Simulation summary

an index that was given by hand predicts that Pt2ScLaGe2 in P-3m1, #164 (gap: HSE06) (remark: with an index that was given by hand) has a reticle-induced offset in best focus between two pitches of 13.8 nm, a thickness needed to block 193 nm light to OD 3 of 57 nm, an image contrast of the mask's dense lines of 92.7 %, a n_film(193 nm) of 0.98 and a film extinction coefficient at 193 nm of 2.00.
Meep, on r2SCAN gives Ni3ZnB2 in C2/m (gap: HSE06) a reticle-induced offset in best focus between two pitches of 7.0 nm and an image contrast of the mask's dense lines of 94.8 %.